gallium impurity at the CSL Σ3 (112)[1-10] symmetric tilt boundary in face-centred cubic copper, segregation site: most compressed Cu, boundary area per solute atom = 0.63 nm²; r2SCAN (remark: this method missed its lab check); segregation energy relative to a substitutional site in bulk Cu (negative = favorable segregation): 0.03 eV